First-principles data

SnHf2Mg2O8 in C2/m by GGA-PBEsol (remark: doubtful) -> hole mass (harmonic mean over directions) 2.230 m_e
Al2Ca3S5Se in R3 by r²SCAN (remark: doubtful) -> hole mass (harmonic mean over directions) 7.513 m_e
Na2H4InO4Cl in P4/nmm by EV93 (remark: doubtful) -> hole mass (harmonic mean over directions) 6.267 m_e
AlSbSe in P21/m, on the lattice of AlAsSe by MS2 (remark: doubtful) -> hole mass (harmonic mean over directions) 0.199 m_e
ordered KAu2As0.5P0.5 in P1 by r²SCAN -> hole mass (harmonic mean over directions) 0.191 m_e
TaCd2N3 in C2/m, +2.4% uniaxial strain along [100], other dimensions held by r²SCAN (remark: doubtful) -> hole mass (harmonic mean over directions) 0.622 m_e
FeLi2Br5 in Cm by GGA-PBEsol (remark: doubtful: the gap is so narrow that the bands may be inverted) -> hole mass (harmonic mean over directions) 1.851 m_e
Cl3F in Cmc21 by r2SCAN+D3(BJ) -> hole mass (harmonic mean over directions) 3.210 m_e
ZnCu2SiSSe3 in P1 by r²SCAN -> hole mass (harmonic mean over directions) 0.475 m_e
C7H6N4Se3 in P-1 by LDA (remark: doubtful) -> hole mass (harmonic mean over directions) 3.752 m_e
BaLaO6I in P312 by GGA-PBEsol -> hole mass (harmonic mean over directions) 1.386 m_e
ScAl2GaN4 in Cmmm by GGA-PBEsol -> hole mass (harmonic mean over directions) 0.591 m_e
rock-salt NaF by PBEsol+D3(BJ) -> hole mass (harmonic mean over directions) 2.296 m_e
hexagonal TiZnO3 by LDA -> hole mass (harmonic mean over directions) 1.409 m_e
HgPb2S2Cl2 in C2/m by GGA-PBEsol (remark: doubtful) -> hole mass (harmonic mean over directions) 2.153 m_e
GaInZnSe3Te in P1, +2.4% uniaxial strain along [100] by GGA-PBEsol -> hole mass (harmonic mean over directions) 0.238 m_e, energy relative to the unstrained cell 1.564 meV/atom, uniaxial stress, positive in tension 0.818 GPa
ReLi2Cl6 in P-31m by r2SCAN+rVV10 (remark: not the ground state; doubtful) -> hole mass (harmonic mean over directions) 3.270 m_e
beta-tridymite SiO2 in P63/mmc, +3.6% shear strain between [1-100] and [0001] by BLYP (remark: doubtful) -> hole mass (harmonic mean over directions) 1.500 m_e
HfCs2Br5I in I4mm by r2SCAN+rVV10 -> hole mass (harmonic mean over directions) 0.856 m_e, median energy of the optical transitions 8.083 eV
AgBaPSe4 in I-4, on the lattice of BaAgPS4 by MGGAC -> hole mass (harmonic mean over directions) 3.127 m_e, median energy of the optical transitions 6.188 eV
AlWO4 in C2/m by GGA-PBEsol (remark: doubtful) -> hole mass (harmonic mean over directions) 4.655 m_e
BiInCs2Br6 in Fm-3m by TASK -> hole mass (harmonic mean over directions) 0.135 m_e
InCaAsSe in R3m by r²SCAN (remark: doubtful) -> hole mass (harmonic mean over directions) 0.230 m_e
ordered Hg0.375Mg0.625S0.875Se0.125 in P3m1, +2% biaxial strain in the (0001) plane by rSCAN -> hole mass (harmonic mean over directions) 0.425 m_e